Q: What does Meep, on r²SCAN give for Co5Ti4Mg (P4/mmm, no. 123)?
A: The contrast of the mask's dense lines is 92.9 % and the mask's difference in best focus between two pitches is 13.2 nm.

Q: What does r²SCAN+DMFT at 600 K with a fixed double counting give for Co12Lu2P7 (P-6, no. 174)?
A: The resistivity's change with a tenth of the assumed scattering rate is 44 % and the paramagnet's electronic thermal conductivity at 600 K by DMFT is 6.0 W/(m K).